Simulation summary

crystal, symmetry, functional, volume [Å³/atom]
Ca2ScTaO6 (calcium scandium tantalum oxide), P4/mmm, DFT (r2SCAN), 12.9